Simulation summary

At the r2SCAN+rVV10 level, orthorhombic Mn3K2O4 (Ibam) shows a volume of 14.4 Å³/atom.
According to PBE, Ta2VRu3 (C2/m) has a volume of 15.3 Å³/atom.